First-principles data

antiferrodistortive STO, vanadium at the titanium position, net spin 1 μB at charge 0 and 2 μB at charge -1 by DD-r2SCAN (remark: depends on the cell's size; may include a distortion of the host itself) → transition level above valence band (0/-1) 2.65 eV, transition level below conduction band (0/-1) 1.10 eV
hydroxylated α-Al2O3(0001) with 15.3 bridging OH/nm², reaction O-SiMe3* + WF6 → O-WF5* + SiMe3F (inhibitor's displacement; following O-H* + SiMe3(NMe2) → O-SiMe3* + HNMe2; the grafted Si is bonded to one O of the surface), 1.37 nm² cell by rev-vdW-DF2//r2SCAN+rVV10 (remark: not checked against measurements) → adsorption energy before reaction (negative if bound) -0.33 eV, reaction energy (from the separated reactants to the separated products, at the best site found) -0.99 eV
pristine (0001) facet of β-phase Si3N4, C atom (bonded to H, N and 2 C; one of 2 alike) of intact adsorbed SiH3(NiPr2), coverage 0.67 per nm² by HSE06 ΔSCF on r2SCAN+rVV10 geometries (remark: not checked against measurements; the surface is metastable, as it has a lower form; at best metastable, as a reacted form is lower) → core-level C 1s binding-energy shift (relative to C bonded to H, N and 2 C in gaseous SiH3(NiPr2)) 0.86 eV
zinc-blende GaAs (F-43m), Ga on As's site next to Se on As's site, charge -1, atom: Ga with 4 Ga at 2.35 to 2.37 Å, part of the defect by HSE06 ΔSCF on r2SCAN geometries (remark: such values missed their lab check, which had only other elements; one k-point can split like atoms by about 0.3 eV) → core-level Ga 2p binding-energy shift (relative to the perfect crystal) -2.04 eV
amorphous In-Ga oxide (In:Ga = 1:1), O atom (bonded to 1 In and 2 Ga at 1.83 to 2.17 Å), defect-free, quenched sample 6 by r2SCAN with semicore states (remark: such values missed their lab check; a learned potential made the glass) → quadrupole coupling C_Q of ¹⁷O 3.72 MHz
Cl-covered Au(100) at a coverage of 17.8 Cl atoms/nm², starting from the clean surface, 1.34 nm² cell by rev-vdW-DF2//r2SCAN+rVV10 (remark: a lower structure may exist; a rebuilt layer, which a real surface needn't reach; r2SCAN+rVV10 missed its lab check on level shifts) → work function 7.00 eV, change in work function from the unmodified surface 1.70 eV
4H-silicon carbide, arsenic–magnesium complex (As_Si–Mg_Si), 4H polytype, charge +1, spin 1, on the hexagonal site of Si and the quasi-cubic site of Si, about Cs symmetry, nucleus: C with 4 Si at 1.88 to 1.89 Å, 2.88 Å from the atom with the most spin, mean of 2 alike by HSE06 hybrid DFT → isotropic ¹³C hyperfine coupling a 7.53 MHz, axial ¹³C hyperfine coupling b (A∥ = a + 2b) 3.31 MHz, net spin on the atom (in its Voronoi cell) 0.059 electrons, net s spin on the atom (in its PAW sphere) 0.003 electrons, net p spin on the atom (in its PAW sphere) 0.035 electrons
NH2NH(ads) on Ru(10-15) precovered with cyclopentadienyl (Cp) groups at 1.8 per nm², 1.69 nm² cell by rev-vdW-DF2 → net Bader charge on the adsorbate -0.33 e, work function change on adsorption -0.42 eV, highest harmonic wavenumber of the adsorbate 3357 cm-1
aqueous [AsO3(H3SiO4)]²⁻, tetrahedral, singlet, ligand bound by 1 O, protonated at O ×3; ligand, in any protonation state: silicate by B3LYP-D4/C-PCM with no outer waters → highest harmonic wavenumber 3809 cm-1
intermediate for aqueous cleavage of the Ga-N bond in the GaF2(H2O)-NHGa(OH)2(H2O) cluster model of GaN by HF in the presence of H3O⁺, 3 further explicit waters, etchant at 1 mol/L, its parts already together, a path on which the metal first binds the new group; at this point: with the bond whole and a new group other than water on the metal by ωB97M-V/SMD//B3LYP-D4 → Ga-N Wiberg bond order (bond to the leaving group) 0.53, intrinsic atomic orbital charge on the central Ga 1.42 e, intrinsic atomic orbital charge on the leaving N -0.95 e
gaseous MoF5(SMe), name: pentafluoro(methanethiolato)molybdenum by binary-encounter-Bethe (BEB) theory on G0W0 levels//ωB97X-D3(BJ) (remark: not checked against measurements) → electron-impact ionization rate coefficient (Maxwellian electrons, kT = 2 eV) 1.5e-16 m³/s, electron-impact ionization rate coefficient (Maxwellian electrons, kT = 3 eV) 1.6e-15 m³/s, electron-impact ionization rate coefficient (Maxwellian electrons, kT = 5 eV) 1.3e-14 m³/s, electron-impact ionization rate coefficient (Maxwellian electrons, kT = 10 eV) 8.5e-14 m³/s
α-cristobalite SiO2(101) surface with 4.9 single silanol groups/nm², reaction O-AlMe(OiPr)* + N2O → O-Al(OMe)(OiPr)* + N2 (oxidant's insertion; following O-H* + AlMe2(OiPr) → O-AlMe(OiPr)* + CH4; the grafted Al is bonded to one O and one OH of the surface), 1.63 nm² cell by rev-vdW-DF2//r2SCAN+rVV10 (remark: not checked against measurements) → adsorption energy before reaction (negative if bound) -0.25 eV, reaction energy (from the separated reactants to the separated products) -2.92 eV, reaction energy (from the separated reactants to the adsorbed products, before desorption) -3.06 eV, desorption energy of the gaseous product 0.13 eV
Pt at the Σ13 (510)[001] symmetric tilt grain boundary in bcc Mo, most stable interstitial site, one solute atom per 0.76 nm² by r2SCAN meta-GGA (remark: this method missed its lab check) → segregation energy from a substitutional site in bulk Mo (negative if bound) -0.26 eV
amorphous In-Zn-O with In:Zn = 1:3, mean spectrum of 8 random O atoms, defect-free, quenched sample 7, 1 eV broadening, energy scale calibrated to ZnO's measured peak by LAK with a full core hole on r2SCAN geometries (remark: not checked against measurements; a learned potential made the glass) → peak cross-section of the O K-edge absorption (the only peak) 0.92 Mb
amorphous In-Ga-O with In:Ga = 3:1, O atom (bonded to 2 In and 1 Ga; 3.41 Å from the defect) at two interstitial H from a split H2 (charge 0; as one H on metal and a hydroxyl; the metals nearest to either H are In at 1.9 Å, In at 2.4 Å, Ga at 2.4 Å, In at 2.5 Å and In at 2.9 Å) by r2SCAN meta-GGA (remark: not checked against measurements; a learned potential made the glass; with the core hole its sign may differ) → initial-state O 1s binding-energy shift (relative to its element's mean in the defect-free film) -0.49 eV, initial-state O 1s binding-energy shift (relative to the same atom without the defect) -0.06 eV
Bi_4 on hydroxylated monoclinic HfO2(-111) (2.3 terminal, 2.3 bridging OH per nm²), unreacted with the surface by rev-vdW-DF2 (remark: the same calculation in r2SCAN+rVV10 missed its lab check; the flat form isn't level) → energy of the heaped or upright form less the flat-lying form -0.95 eV